Simulation summary

According to r2SCAN meta-GGA, Zr diffusion along the coincidence interface of Cu(111) with Ta-terminated WC-type TaN(0001) (4:3 coincidence cell, rotation angle 30°, TaN strained by -0.6% and -0.6%) (remark: this method missed its lab check; an idealized interface) has a migration barrier of the pair of substitutional Zr and a vacancy on Cu sites (along [-101]) of 0.75 eV and a migration barrier of the pair of substitutional Zr and a vacancy on Cu sites (along [1-21]) of 0.75 eV.